Calculated properties

Formula & Case & Method & Remark & Bond length H-Si (at the defect, 64-site cell, one k-point) [Å] \\
\hline
diamond cubic Si & H at an interstitial site neighboring substitutional Ge, +1 charge state, symmetry close to C3v & PBEsol at r²SCAN's lattice & the structure may be metastable in r2SCAN & 1.575 \\